First-principles data

With G₀W₀@r2SCAN, we obtain for GaAl2P3 (Cc) (start: r²SCAN) a least direct gap by G0W0 from r2SCAN of 2.94 eV and an excess of the least direct gap over the band gap by G0W0 from r2SCAN of 0.34 eV.